germanium (Ge), aluminum on a lattice site, defect charge of -1
functional: DFT (PBEsol)
Al–Ge interatomic distance (4 closest Ge neighbours): 2.45 angstrom